DFT results

We ran DFT (r2SCAN) on Pd$_2$Nb$_4$Ta$_5$ in C2/m, monoclinic and found that its unscreened plasma energy of the conduction electrons is 3.92 eV, its minimum unscreened ħω_p over polarizations is 3.26 eV, its lowest plasmon energy is 20.50 eV, its plasmonic quality factor −ε$_1$/ε$_2$ at 633 nm is 0.33, its absorptance averaged over the solar spectrum in the opaque limit is 33 % and its light transmittance τ$_v$ of a 10 nm layer is 17 %.

We ran DFT (r2SCAN) on Ni2RhCu in I4/mmm and found that its unscreened plasma energy of the conduction electrons is 5.36 eV, its minimum unscreened ħω_p over polarizations is 4.33 eV, its plasmonic quality factor −ε$_1$/ε$_2$ at 633 nm is 0.60, its absorptance averaged over the solar spectrum in the opaque limit is 29 %, its light transmittance τ$_v$ of a 10 nm layer is 17 % and its bandwidth of hyperbolic dispersion is 0.00 eV.

When Pd$_8$La$_3$Sr in P3m1, trigonal is calculated with DFT (r2SCAN), the unscreened plasma energy of the conduction electrons is 2.44 eV, the lowest plasmon energy is 8.88 eV, the absorptance averaged over the solar spectrum in the opaque limit is 44 %, the light transmittance τ$_v$ of a 10 nm layer is 22 %, the bandwidth of hyperbolic dispersion is 0.00 eV and the mean ε2 over 800–2500 nm (interband only, no Drude term) is 37.

When Cu$_4$MgSc$_2$Y in R$\bar{3}$m, rhombohedral is calculated with DFT (r2SCAN), the unscreened plasma energy of the conduction electrons is 3.76 eV, the minimum unscreened ħω_p over polarizations is 3.64 eV, the lowest plasmon energy is 12.80 eV, the plasmonic quality factor −ε$_1$/ε$_2$ at 633 nm is 0.52, the absorptance averaged over the solar spectrum in the opaque limit is 37 % and the light transmittance τ$_v$ of a 10 nm layer is 42 %.

We ran DFT (r2SCAN) on NiSbAs in P2/m, monoclinic and found that its unscreened plasma energy of the conduction electrons is 4.58 eV, its minimum unscreened ħω_p over polarizations is 3.73 eV, its lowest plasmon energy is 18.51 eV, its absorptance averaged over the solar spectrum in the opaque limit is 40 %, its light transmittance τ$_v$ of a 10 nm layer is 13 % and its bandwidth of hyperbolic dispersion is 0.00 eV.

When Cu$_3$Sc in Pm$\bar{3}$n, cubic is calculated with DFT (r2SCAN), the unscreened plasma energy of the conduction electrons is 2.47 eV, the lowest plasmon energy is 12.40 eV, the onset of interband transitions is 0.80 eV, the absorptance averaged over the solar spectrum in the opaque limit is 44 %, the light transmittance τ$_v$ of a 10 nm layer is 15 % and the mean ε2 over 800–2500 nm (interband only, no Drude term) is 10.

We ran DFT (r2SCAN) on Fe$_2$Mn$_3$ in R$\bar{3}$m, rhombohedral and found that its unscreened plasma energy of the conduction electrons is 3.80 eV, its minimum unscreened ħω_p over polarizations is 2.12 eV, its lowest plasmon energy is 11.22 eV, its plasmonic quality factor −ε$_1$/ε$_2$ at 633 nm is 0.42, its absorptance averaged over the solar spectrum in the opaque limit is 37 % and its light transmittance τ$_v$ of a 10 nm layer is 30 %.

When PdCo$_2$Ti$_5$Zr$_2$ in P4/mbm, tetragonal is calculated with DFT (r2SCAN), the unscreened plasma energy of the conduction electrons is 2.71 eV, the minimum unscreened ħω_p over polarizations is 1.91 eV, the lowest plasmon energy is 15.02 eV, the absorptance averaged over the solar spectrum in the opaque limit is 40 %, the light transmittance τ$_v$ of a 10 nm layer is 20 % and the bandwidth of hyperbolic dispersion is 0.00 eV.

We ran DFT (r2SCAN) on PdGa12Al6 in R-3 and found that its unscreened plasma energy of the conduction electrons is 5.06 eV, its minimum unscreened ħω_p over polarizations is 4.82 eV, its lowest plasmon energy is 13.91 eV, its plasmonic quality factor −ε$_1$/ε$_2$ at 633 nm is 0.93, its absorptance averaged over the solar spectrum in the opaque limit is 20 % and its light transmittance τ$_v$ of a 10 nm layer is 11 %.

When Zn$_3$HfMg in Cmcm, orthorhombic is calculated with DFT (r2SCAN), the unscreened plasma energy of the conduction electrons is 4.19 eV, the minimum unscreened ħω_p over polarizations is 2.83 eV, the lowest plasmon energy is 14.27 eV, the plasmonic quality factor −ε$_1$/ε$_2$ at 633 nm is 0.16, the absorptance averaged over the solar spectrum in the opaque limit is 37 % and the light transmittance τ$_v$ of a 10 nm layer is 20 %.

When Cu$_3$Zr in Fm$\bar{3}$m, cubic is calculated with DFT (r2SCAN), the unscreened plasma energy of the conduction electrons is 5.04 eV, the lowest plasmon energy is 13.76 eV, the plasmonic quality factor −ε$_1$/ε$_2$ at 633 nm is 0.22, the absorptance averaged over the solar spectrum in the opaque limit is 42 %, the light transmittance τ$_v$ of a 10 nm layer is 42 % and the mean ε2 over 800–2500 nm (interband only, no Drude term) is 27.

We ran DFT (r2SCAN) on TiRhIn in P-62m and found that its unscreened plasma energy of the conduction electrons is 1.86 eV, its lowest plasmon energy is 12.76 eV, its absorptance averaged over the solar spectrum in the opaque limit is 43 %, its light transmittance τ$_v$ of a 10 nm layer is 19 % and its mean ε2 over 800–2500 nm (interband only, no Drude term) is 35.